DFT results

1. pristine (0001) facet of α-phase Al2O3, F atom (bonded to C; one of 2 alike) of intact adsorbed CF3COOH, θ = 0.73 nm⁻²: r²SCAN+rVV10 (remark: at best metastable, as a reacted form is lower; a bond of the surface opens) bond length d(F-C) 1.31 Å, height h above the top non-H atom of the adsorbate-free slab 3.7 Å
2. non-crystalline SiO2 carrying 4.1 OH per nm² of surface, F atom (in a molecule with no bond to the surface; bonded to C; one of 6 alike) of intact adsorbed hexafluoroacetylacetone (enol), θ = 0.69 nm⁻²: r²SCAN+rVV10 (remark: one small patch, and a learned potential made the glass; the surface is metastable, as it has a lower form) bond length d(F-C) 1.33 Å, height h above the top non-H atom of the adsorbate-free slab 2.2 Å
3. HfO2(-111) (monoclinic, hydroxylated, 2.3 terminal OH nm⁻² + 2.3 bridging OH nm⁻²), F atom (bonded to C; one of 6 alike) of intact adsorbed octafluorocyclobutane, θ = 0.76 nm⁻²: r²SCAN+rVV10 bond length d(F-C) 1.34 Å, height h above the top non-H atom of the adsorbate-free slab 4.0 Å